First-principles data

| compound | symmetry | system | functional | result |
|---|---|---|---|---|
| Co7NiGe4 | C2/m | - | DFT (PBEsol) | N(E) within ~0.4 eV of EF 1.056 states/eV per atom; spin polarisation of the electronic states near the Fermi level -21.00 %; largest on-site spin moment 0.917 Bohr magnetons |
| Y3Sc2SiTe5 | C2/m | +1.6% biaxial strain in the (010) plane | r2SCAN meta-GGA | maximum first-shell bond length around silicon 2.984 angstrom; out-of-plane strain ε⊥ for the (010) orientation -0.505 % |